At the HSE06 on r2SCAN geometries level, a Ga atom (bonded to 4 O; 2.90 Å from the defect) at an O vacancy (charge +2; the missing O was bonded to 4 In; nearest metals In at 2.5 Å, In at 2.6 Å, In at 2.7 Å, In at 2.8 Å and Ga at 2.9 Å) in amorphous indium gallium oxide with an atomic In:Ga ratio of 3:1 (remark: such values missed their lab check; a learned potential made the glass) shows a nuclear quadrupole coupling constant C_Q of ⁷¹Ga of 24.6 MHz.
According to r²SCAN, a Ga atom (bonded to 4 O; 3.30 Å from the defect) at an O vacancy holding one H (charge +1; as H on metal; the missing O was bonded to 1 In and 2 Ga; nearest metals Ga at 1.9 Å, In at 2.3 Å, Ga at 2.5 Å, Ga at 2.8 Å and Ga at 3.5 Å) in amorphous indium gallium oxide with an atomic In:Ga ratio of 1:2 (remark: such values missed their lab check; a learned potential made the glass) has a nuclear quadrupole coupling constant C_Q of ⁷¹Ga of 27.5 MHz and a quadrupole asymmetry parameter η of 0.45.
According to r²SCAN, a Ga atom (bonded to 5 O; 3.87 Å from the defect) at an O vacancy holding two H (charge 0; as two H on metals; the missing O was bonded to 1 In, 1 Ga and 2 Zn; nearest metals Zn at 1.9 Å, Zn at 2.0 Å, In at 2.2 Å, Ga at 2.3 Å and Ga at 3.6 Å) in amorphous In-Ga-Zn-O (In:Ga:Zn = 1:4:1) (remark: such values missed their lab check; a learned potential made the glass; includes a lasting rearrangement of the glass) has a nuclear quadrupole coupling constant C_Q of ⁷¹Ga of 14.3 MHz and a quadrupole asymmetry parameter η of 0.78.
At the r²SCAN level, a Ga atom (bonded to 4 O at 1.82 to 1.91 Å) (the lower in coupling of 2 such) in amorphous In-Ga-Zn-O (In:Ga:Zn = 2:3:1) (pristine, quenched model 7) (remark: such values missed their lab check; a learned potential made the glass) shows a nuclear quadrupole coupling constant C_Q of ⁷¹Ga of -12.2 MHz and a quadrupole asymmetry parameter η of 0.77.
At the LAK on r2SCAN geometries level, a Ga atom (neighbours O at 1.85, 1.85, 1.86 and 1.89 Å; nearest metal Ga at 3.21 Å; 2.63 Å from the defect) at interstitial H (charge +1; as a hydroxyl; nearest metals Zn at 2.4 Å, In at 2.5 Å, Zn at 2.5 Å, Ga at 2.6 Å and Zn at 2.7 Å) in amorphous In-Ga-Zn-O (In:Ga:Zn = 3:2:1) (remark: such values missed their lab check; a learned potential made the glass) shows a nuclear quadrupole coupling constant C_Q of ⁷¹Ga of 12.4 MHz and a quadrupole asymmetry parameter η of 0.30.
At the r²SCAN level, a Ga atom (bonded to 4 O; 3.74 Å from the defect) at an O vacancy holding one H (charge +1; as H on metal; the missing O was bonded to 2 Ga and 2 Zn; nearest metals Zn at 1.8 Å, Ga at 1.9 Å, Ga at 2.4 Å, Zn at 2.4 Å and Ga at 3.5 Å) in amorphous In-Ga-Zn oxide (In:Ga:Zn = 1:3:6) (remark: such values missed their lab check; a learned potential made the glass) shows a nuclear quadrupole coupling constant C_Q of ⁷¹Ga of 17.1 MHz and a quadrupole asymmetry parameter η of 0.83.
At the r²SCAN level, a Ga atom (bonded to 3 O; to 4 O without the defect; 1.54 Å from the defect) at an O vacancy with one H 3.9 Å away (charge -1; as H on metal; the missing O was bonded to 3 Ga; the metals nearest to the vacant site are Ga at 1.3 Å, Ga at 1.5 Å, Zn at 1.8 Å, Zn at 3.2 Å and Zn at 3.3 Å) in amorphous gallium zinc oxide with an atomic Ga:Zn ratio of 1:1 (remark: such values missed their lab check; a learned potential made the glass; metals trap two of the electrons) shows a nuclear quadrupole coupling constant C_Q of ⁷¹Ga of 10.2 MHz and a quadrupole asymmetry parameter η of 0.38.
At the LAK on r2SCAN geometries level, a Ga atom (bonded to 4 O; 2.95 Å from the defect) at an O vacancy (charge +2; the missing O was bonded to 1 Ga and 3 Zn; nearest metals Zn at 2.3 Å, Zn at 2.4 Å, Zn at 2.7 Å, Ga at 3.0 Å and Ga at 3.5 Å) in amorphous Ga-Zn oxide (Ga:Zn = 1:2) (remark: such values missed their lab check; a learned potential made the glass) shows a nuclear quadrupole coupling constant C_Q of ⁷¹Ga of 39.2 MHz.
At the LAK on r2SCAN geometries level, a Ga atom (bonded to 4 O; 3.74 Å from the defect) at interstitial H (charge -1; as H on metal; nearest metals Zn at 1.7 Å, Ga at 1.7 Å, Zn at 2.8 Å, Ga at 3.1 Å and Ga at 3.1 Å) in amorphous Ga-Zn oxide (Ga:Zn = 5:1) (remark: such values missed their lab check; a learned potential made the glass; usually not the lowest form at this charge) shows a nuclear quadrupole coupling constant C_Q of ⁷¹Ga of 9.8 MHz.
At the r²SCAN level, a Ga atom (with a share of the trapped electrons; neighbours O at 1.86, 1.87 and 1.92 Å; nearest metal In at 2.64 Å; 1.7 Å from the defect) at an O vacancy (charge 0; the missing O was bonded to 1 In, 1 Ga and 1 Zn; nearest metals In at 1.3 Å, Ga at 1.7 Å, Zn at 3.2 Å, In at 3.4 Å and Zn at 3.5 Å) in amorphous In-Ga-Zn-O (In:Ga:Zn = 1:2:1) (remark: such values missed their lab check; a learned potential made the glass; includes a lasting rearrangement of the glass) shows a nuclear quadrupole coupling constant C_Q of ⁷¹Ga of -13.5 MHz and a quadrupole asymmetry parameter η of 0.76.
According to HSE06 on r2SCAN geometries, a Ga atom (bonded to 4 O at 1.77 to 1.87 Å) in amorphous In-Ga oxide (In:Ga = 1:5) (defect-free, quenched sample 6) (remark: such values missed their lab check; a learned potential made the glass) has a nuclear quadrupole coupling constant C_Q of ⁷¹Ga of -15.6 MHz.
At the r²SCAN level, a Ga atom (bonded to 4 O; 2.46 Å from the defect) at interstitial H (charge +1; as a hydroxyl; nearest metals Ga at 2.4 Å, Ga at 2.5 Å, Zn at 2.5 Å, Ga at 2.6 Å and Ga at 3.4 Å) in amorphous Ga-Zn oxide (Ga:Zn = 2:1) (remark: such values missed their lab check; a learned potential made the glass; includes a lasting rearrangement of the glass) shows a nuclear quadrupole coupling constant C_Q of ⁷¹Ga of 8.1 MHz and a quadrupole asymmetry parameter η of 0.82.
At the LAK on r2SCAN geometries level, a Ga atom (bonded to 4 O; 2.94 Å from the defect) at an O vacancy holding one H (charge -1; as H on metal; the missing O was bonded to 1 In, 1 Ga and 1 Zn; nearest metals Zn at 1.7 Å, In at 1.9 Å, Ga at 2.3 Å, Ga at 2.6 Å and Ga at 3.1 Å) in amorphous InGaZnO4 (a-InGaZnO4) (remark: such values missed their lab check; a learned potential made the glass; it may ionize in a larger cell; metals trap two of the electrons, and in HSE06 such forms are almost never as stable as charge +1) shows a nuclear quadrupole coupling constant C_Q of ⁷¹Ga of -13.4 MHz.
At the r²SCAN level, a Ga atom (bonded to 5 O at 1.89 to 2.06 Å) in amorphous Ga2O3 (a-Ga2O3) (pristine, quenched model 7) (remark: such values missed their lab check; a learned potential made the glass) shows a nuclear quadrupole coupling constant C_Q of ⁷¹Ga of 16.3 MHz and a quadrupole asymmetry parameter η of 0.26.
At the LAK on r2SCAN geometries level, a Ga atom (bonded to 4 O; 2.86 Å from the defect) at interstitial H (charge -1; as a hydroxyl; nearest metals Zn at 2.4 Å, In at 2.6 Å, In at 2.7 Å, Ga at 2.9 Å and Zn at 2.9 Å) in amorphous In-Ga-Zn-O (In:Ga:Zn = 1:1:2) (remark: such values missed their lab check; a learned potential made the glass; it may ionize in a larger cell; metals trap two of the electrons, and in HSE06 such forms are almost never as stable as charge +1; includes a lasting rearrangement of the glass) shows a nuclear quadrupole coupling constant C_Q of ⁷¹Ga of -9.9 MHz.
According to HSE06 on r2SCAN geometries, a Ga atom (bonded to 5 O; 3.85 Å from the defect) at an O vacancy (charge +2; the missing O was bonded to 2 In and 1 Zn; nearest metals In at 2.3 Å, Zn at 2.6 Å, Zn at 2.8 Å, In at 2.9 Å and Zn at 3.2 Å) in amorphous In-Ga-Zn-O (In:Ga:Zn = 2:1:2) (remark: such values missed their lab check; a learned potential made the glass) has a nuclear quadrupole coupling constant C_Q of ⁷¹Ga of -19.1 MHz.
At the LAK on r2SCAN geometries level, a Ga atom (bonded to 4 O; to 5 O without the defect; 3.92 Å from the defect) at an O vacancy (charge 0; the missing O was bonded to 2 In and 2 Zn; nearest metals In at 1.6 Å, In at 1.8 Å, Zn at 2.3 Å, Zn at 2.5 Å and Zn at 3.2 Å) in amorphous In-Ga-Zn-O (In:Ga:Zn = 3:1:1) (remark: such values missed their lab check; a learned potential made the glass; includes a lasting rearrangement of the glass) shows a nuclear quadrupole coupling constant C_Q of ⁷¹Ga of -13.3 MHz.
According to r²SCAN, a Ga atom (neighbours O at 1.80, 1.82, 1.85 and 1.93 Å; nearest metal In at 3.00 Å; 3.06 Å from the defect) at interstitial H (charge +1; as a hydroxyl; nearest metals In at 2.5 Å, Ga at 2.5 Å, Ga at 2.7 Å, Ga at 3.1 Å and Ga at 3.1 Å) in amorphous indium gallium oxide with an atomic In:Ga ratio of 1:1 (remark: such values missed their lab check; a learned potential made the glass; includes a lasting rearrangement of the glass) has a nuclear quadrupole coupling constant C_Q of ⁷¹Ga of 20.3 MHz and a quadrupole asymmetry parameter η of 0.17.